DFT results

| Compound | Symmetry | Method | ΔE$_f$ [eV per atom] |
|---|---|---|---|
| PrInTe2 | R-3m | r2SCAN+rVV10 | -1.16 |